DFT results

Q: What does EAM (force field) give for Fe5Co4Ni (P4/mmm) (+0.5% biaxial strain in the (001) plane)?
A: The volume per atom is 11.4 Å^3/atom.